Calculated properties

Y3Pd2Cu4 [C2/m] by DFT (r2SCAN) => plasma frequency 4.49 eV, root-mean-square Fermi velocity 4.70 ×10⁵ m/s, resistivity–mean free path product (ρλ) 12.6 ×10⁻¹⁶ Ω m², min. plasma freq. 3.72 eV, maximum plasma frequency 5.05 eV, ρ0λ along the best axis 10.4 ×10⁻¹⁶ Ω m²
Ti5Pt6Al [Cmmm] by DFT (r2SCAN) => plasma frequency 3.68 eV, root-mean-square Fermi velocity 3.75 ×10⁵ m/s, resistivity–mean free path product (ρλ) 14.9 ×10⁻¹⁶ Ω m², min. plasma freq. 3.65 eV, maximum plasma frequency 3.74 eV, ρ0λ along the best axis 13.8 ×10⁻¹⁶ Ω m²